Simulation summary

1. am-InGaZnO4, In atom (neighbours O at 2.10, 2.11, 2.13 and 2.33 Å; H at 1.81 Å; nearest metal Ga at 2.91 Å; 1.81 Å from the defect) at interstitial H (charge -1; as H on metal; nearest metals In at 1.8 Å, In at 2.0 Å, Ga at 3.0 Å, Ga at 3.0 Å and In at 3.1 Å): LAK ΔSCF on r2SCAN geometries (remark: not checked against measurements; a learned potential made the glass; usually not the lowest form at this charge; includes a lasting rearrangement of the glass; without the cell's charged background, about 0.2 eV higher per unit of positive charge) core-level In 3d binding-energy shift (relative to its element's mean in the defect-free film) 0.16 eV
2. amorphous In-Zn-O with In:Zn = 1:1, In atom (neighbours O at 2.09, 2.14, 2.14, 2.18, 2.34 and 2.48 Å; nearest metal Zn at 2.98 Å), defect-free, quenched sample 2: LAK ΔSCF on r2SCAN geometries (remark: not checked against measurements; a learned potential made the glass) core-level In 3d binding-energy shift (relative to its element's mean in the defect-free film) -0.23 eV